Simulation summary

Within GGA-PBEsol, Zn4Se2STe [I-42m] is found to have a hole effective mass mh* harmonically averaged over directions of 0.259 mₑ, an isotropic shear modulus μ (Hill approximation) of 28.78 GPa, a Young's modulus (Voigt–Reuss–Hill average) of 75.03 GPa, an elastic constant C11 of 87.79 GPa, an elastic constant C12 of 51.26 GPa and an elastic constant C13 of 51.88 GPa.
Mg₂Ca₄Te₅S [C2/m] was studied in GGA-PBEsol, where its hole effective mass mh* harmonically averaged over directions equals 0.365 mₑ, its isotropic shear modulus μ (Hill approximation) equals 27.36 GPa, its Young's modulus (Voigt–Reuss–Hill average) equals 68.12 GPa, its maximum zone-centre phonon frequency ω_max of the modelled cell equals 252.6 cm⁻¹, its Poisson's ratio (Hill) equals 0.245 and its polycrystalline longitudinal sound velocity equals 4.321 km s⁻¹.
ZnSn₂Pb₂Te₅ [P3m1] was studied in GGA-PBEsol, where its hole effective mass mh* harmonically averaged over directions equals 0.292 mₑ, its isotropic shear modulus μ (Hill approximation) equals 20.73 GPa, its Young's modulus (Voigt–Reuss–Hill average) equals 53.07 GPa, its Poisson's ratio (Hill) equals 0.280 and its polycrystalline longitudinal sound velocity equals 3.102 km s⁻¹.
SnLi₂MgS₄ [I-42m] was studied in GGA-PBEsol (remark: doubtful), where its hole effective mass mh* harmonically averaged over directions equals 0.706 mₑ.
Within GGA-PBEsol, YKPo₂ [P6₃/mmc] is found to have a hole effective mass mh* harmonically averaged over directions of 0.287 mₑ, an isotropic shear modulus μ (Hill approximation) of 15.46 GPa, a Young's modulus (Voigt–Reuss–Hill average) of 38.84 GPa, an elastic constant C11 of 47.89 GPa and an elastic constant C12 of 17.72 GPa.
Within optB86b-vdW, PbB₂S₃F₂ [P31m] (remark: doubtful) is found to have a hole effective mass mh* harmonically averaged over directions of 0.553 mₑ.
Within LDA, SnZnBeSiP₄ [I-4] is found to have a hole effective mass mh* harmonically averaged over directions of 0.234 mₑ.
Within r²SCAN, ZnInF5 [C2/c] (remark: doubtful) is found to have a hole effective mass mh* harmonically averaged over directions of 1.989 mₑ.